Computed values

- ordered Na$_{0.5}$Li$_{0.5}$Mg$_{2}$InSe$_{4}$ (Pm): BLYP calculated energy band gap 1.05 eV
- barium copper silicide (BaCu$_{2}$Si) (Pmmn), (010) facet, 13.1 Å film: HSEsol+SOC calculated energy band gap 0.00 eV
- aluminum sulfide (Al$_{2}$S$_{3}$) (I4$_{1}$md): vdW-DF-cx calculated energy band gap 3.19 eV [measured: Al2S3 (P61): band gap 4.1 eV]
- Sc5ZrRh4 (P4/mmm), (110) surface, 6.8 Å film: r2SCAN calculated energy band gap 0.00 eV
- cadmium tin telluride (CdSn$_{4}$Te$_{5}$) (I4/mmm), (100) facet, 8.8 Å film: BEEF-vdW calculated energy band gap 0.49 eV
- lithium platinum hydride (Li$_{2}$PtH$_{6}$) (Fm$\bar{3}$m), (111) facet, 7.6 Å film: HISS calculated energy band gap 4.94 eV
- Sc3In2Se6 (C2/m), (010) surface, 5.8 Å film: HSEsol calculated energy band gap 0.00 eV
- K4Ba4Hg4BiSb3 (P-43m): LDA (remark: doubtful: the k-points may have missed a band edge, or a crossing of bands) calculated energy band gap 0.86 eV
- FrScSe2 (P63/mmc), (11-20) surface, 4.0 Å film: N12-SX calculated energy band gap 3.40 eV
- intermetallic Nb$_{2}$W$_{2}$Mo(110) surface (Fmm2), 6.5 Å film: HISS calculated energy band gap 0.00 eV
- Al$_{3}$B$_{2}$P$_{4}$As(010) surface (Cm), 5.3 Å film: PBEsol calculated energy band gap 0.00 eV
- La$_{3}$Te$_{2}$S (P$\bar{3}$m1): HSE12s calculated energy band gap 0.00 eV
- yttrium nickel germanide (Y$_{2}$NiGe$_{6}$) (Amm2), (010) facet, 7.9 Å film: HSE06 calculated energy band gap 0.00 eV
- Nb2Mo2CN3 (P2/m), (110) surface, 10.2 Å film: HSE06 calculated energy band gap 0.00 eV
- intermetallic Ti$_{6}$MoCo$_{5}$(010) surface (Cmmm), 18.8 Å film: HSE06 calculated energy band gap 0.00 eV
- NaLa$_{2}$TlSe$_{2}$S$_{2}$ (P2/m): HSE06 calculated energy band gap 2.10 eV